DFT results

monoclinic Cd₃ZnSe₃Te [Cm, #8], -1.5% uniaxial strain parallel to [100] / r2SCAN / minimum optical phonon frequency ω_min at the Γ point (imaginary modes negative) 29.43 cm-1
trigonal InGeCrF₆ [P3, #143], under uniaxial strain of +1.5% in the [11-20] direction, other dimensions fixed / TPSSh / magnetization M 0.33 μB/atom
corundum-type Ga₂O₃, (10-10)-plane biaxial strain: +3%, cell clamped out of plane / HSE06 / calculated direct band gap 4.025 eV; vs experiment: unstrained Ga2O3 (corundum, R-3c): smallest direct gap 5.32 eV
rhombohedral BeZn₄S₄Te [R3m, #160] / PET-MAD-S 1.6 (machine-learned potential) / heat of formation -0.89 eV per atom
tetragonal LaLu₂Cu [P4mm, #99] / WC / mean atomic volume 25.0 Å³/atom
rhombohedral Zn₇S₂Se₃Te₂ [R3m, #160] / HSE06 / mean atomic volume 23.8 Å³/atom
tetragonal KLi₂SbS₄ [I-42m, #121] / r2SCAN / mass density 2.619 g/cm3 / avg. NN distance r_NN 2.494 Å / a 6.724 Å / c-axis lattice parameter 8.496 Å / average Sb-site bond length (4 nearest neighbors) 2.343 Å
LaPdAuAg [R3m] / mBEEF / mean atomic volume 22.2 Å³/atom
1T-VS₂ / LDA (VWN) / magnetization M 0.00 μB/atom
tetragonal CdHg₃Te₄ [I-42m, #121], under 1 GPa / r²SCANh / calculated direct band gap 0.378 eV
MoPt3 [P63/mmc] / HSE06 / mean atomic volume 15.0 Å³/atom
orthorhombic AuGaTeSe [I2₁2₁2₁, #24] / PET-OMat-S (machine-learned potential) / heat of formation -0.27 eV per atom
trigonal MgSnSeO₆ [P312, #149] / r²SCAN+D3(BJ) / minimum optical phonon frequency ω_min at the Γ point (imaginary modes negative) 119.9 cm-1 / ⟨ε_∞⟩ 3.596 / mean long-wavelength refractive index 1.896 / extraordinary minus ordinary refractive index -0.194
monoclinic MgHgZnCdTe₄ [Cm, #8], (010)-plane biaxial strain: -2% / r²SCAN+D4+SOC / elastic strain energy 5.383 meV atom⁻¹ / mean in-plane stress σ_∥ (positive = tensile) -1.285 GPa
zinc-blende GaN, -1.5% uniaxial strain parallel to [111] / MS-B86bl / elastic strain energy 2.966 meV atom⁻¹ / axial stress under uniaxial loading (tensile positive) -5.708 GPa
tetragonal Na₂MgZnAs₂ [P-4m2, #115] / HSE06 / electron band mass 0.08 mₑ